CrCo7 (space group P4/mmm), +1.5% biaxial strain in the (001) plane by PBEsol (remark: doubtful) -> a 4.974 Å, c 3.385 Å, density 9.212 g cm⁻³, avg. NN distance r$_{NN}$ 2.440 Å, shortest Co–neighbor distance in the first coordination shell 2.438 Å, d$_{max}$ from Co to its first coordination shell 2.491 Å
Y$_6$Rh$_2$Al$_5$InGe$_4$ (space group #38) by r2SCAN -> a 8.489 Å, b 12.06 Å, c 7.042 Å, density 5.896 g cm⁻³, avg. NN distance r$_{NN}$ 2.749 Å